Task: estimate the RPBE result for diffusion of Cu along the (10-12)[1-210] symmetric tilt GB in hcp Ru (remark: the same calculation in r2SCAN missed its lab check; may depend on the cell's width).
Answer: copper interstitial or interstitialcy migration barrier in the [10-1-1] direction 1.69 eV

Q: What does RPBE give for grain boundary diffusion of Cu along the Σ7 (321)[-111] symmetric tilt boundary in fcc Au (remark: the same calculation in r2SCAN missed its lab check; may depend on the cell's width)?
A: The copper interstitial or interstitialcy migration barrier in the [-111] direction is 0.70 eV and the copper interstitial or interstitialcy migration barrier in the [1-45] direction is 0.70 eV.